Calculated properties

CsEuMgF6 (cesium europium magnesium fluoride) (Imma, #74) / GGA-PBEsol / f-electron excitation energy to the unoccupied bands in the Hubbard-I approximation: 9.1 eV
Li2CoO3 (Fddd) / r2SCAN+U / bulk elastic modulus: 133 GPa
Ag4NiTe4 (P-3m1) / r2SCAN+rVV10 (remark: the magnetic order is undecided) / net magnetization: 0.1 Bohr magnetons per atom
As2MgMn2O2Sr2 (I4/mmm, #139) / r²SCAN / mean atomic volume: 18 Å^3/atom
FFeO3Ti (Cc, #9) / r2SCAN+U / net magnetization: 0.0 Bohr magnetons per atom
ScB (scandium boride) (R-3m, #166) / r²SCAN / volumetric mass density: 3.36 g/cm^3 / decomposition energy ΔE_d (compound minus competing phases): 25 meV per atom / crystal binding energy relative to isolated atoms: 5.76 eV per atom / N(E_F): 0.50 per eV per atom
Be5CN2 (R-3m) / r²SCAN / formation energy: -0.8 eV per atom
Ti4CrAl3 (P4/mmm), double counting: fixed, bands: pbesol, kelvin: 600 / PBEsol+DMFT at 600 K with a fixed double counting / spectral weight on magnetic ions normalised to the total at the poorer edge of the DMFT energy gap, assigned 0 if there is no gap or a broad band sets it: 0.00 %